Simulation summary

formula & space group & system & theory & median heat-carrier MFP [nm] & median heat-carrier speed [km s⁻¹] & median heat-carrier lifetime [ps] \\
\hline
monoclinic Sr3Ga2N4 & C2/c, monoclinic & 600 K & r2SCAN & 18 & 3.0 & 5.5 \\
Hf3SnO8 & P2 & at 300 K & r2SCAN & 58 & 2.7 & 19 \\
trigonal EuMg2Sb2 & P-3m1, trigonal & 300 K & r2SCAN+rVV10 & 39 & 1.7 & 23 \\
tetragonal PtSe & P42/mmc, tetragonal & 600 K & r2SCAN & 77 & 2.3 & 30 \\
CaMnGe & P4/nmm & at 600 K & r2SCAN & 11 & 2.5 & 4.7 \\
GdYScSbO7 & Imma & at 300 K & r2SCAN & 15 & 3.3 & 3.8 \\
cubic SrCa3F8 & Pm-3m, cubic & 300 K & r2SCAN & 15 & 3.1 & 4.3 \\
trigonal NiPtF6 & P-31c, trigonal & 600 K & r2SCAN+U & 16 & 2.3 & 6.5 \\
trigonal Ba3CoNb2O9 & P-3m1, trigonal & 300 K & r2SCAN+U & 28 & 2.9 & 7.5 \\
tetragonal SrCa3Se4 & P4/mmm, tetragonal & 600 K & r2SCAN+rVV10 & 15 & 2.4 & 6.3 \\
B-Ta2O5 & - & 300 K & r2SCAN & 45 & 2.6 & 15 \\
monoclinic BaCrTeO6 & C2, monoclinic & 600 K & r2SCAN & 7.1 & 2.7 & 2.8 \\
orthorhombic CdGaON & Pca21, orthorhombic & 600 K & r2SCAN & 49 & 2.4 & 18 \\
monoclinic LuNbO4 & P2/c, monoclinic & 600 K & r2SCAN & 9.7 & 2.8 & 3.0 \\
monoclinic MnGeS3 & P21/c, monoclinic & 300 K & r2SCAN+rVV10 & 34 & 1.9 & 11 \\
tetragonal AgGaSnS4 & I-4, tetragonal & 300 K & r2SCAN+rVV10 & 48 & 1.8 & 23 \\